r2SCAN gives the (101) facet of Zr5O2N5 (C2/m, No. 12) a surface formation energy of 1.36 J m⁻².